Calculated properties

substitutional P on one Sc site 2.6 Å below the Sc-terminated ScSi(010) surface (axes c < a < b, P relaxes off the site) was studied in rev-vdW-DF2, where its P height above the topmost atoms of the clean surface equals -3.51 Å, its displacement Δr of P from its nominal lattice site equals 0.88 Å, its P–Si NN distance equals 2.18 Å, its Bader charge on P equals -1.21 e and its maximum host-atom displacement equals 0.30 Å. YOsB₂ (Pnma, no. 62) (lattice parameters b < a < c) was studied in DFT-r2SCAN, where its lattice parameter a equals 5.890 Å, its cell parameter along the b axis equals 5.306 Å and its c-axis lattice parameter equals 6.372 Å. Within optB88-vdW//rev-vdW-DF2, adsorbed CH₃O on Al/Rh-terminated RhAl(110) (remark: the same calculation in rev-vdW-DF2 missed its lab check) is found to have a formation energy (gas-phase references: CH₄, H₂O, H₂) of 0.14 eV. The etch step (*O)3Si(OH) + HF(g) + NH3(g) → (*O)2SiF(OH) + *OH + NH3(g) (HF breaking the Si-O back bond, with NH3 as the proton's relay) on amorphous SiO₂ (4.1 OH/nm²) (one Si at the site coordinated before the step to O at 1.60, 1.63, 1.64 and 1.64 Å, 1.45 nm² simulation cell) was studied in HSE06-D3(BJ)//r2SCAN+rVV10 (remark: not checked against measurements; a better way to the gas may need less; one patch of a glass that a learned potential made; one site of one small amorphous model; the surface is metastable, as it has a lower form), where its product desorption energy equals 0.71 eV.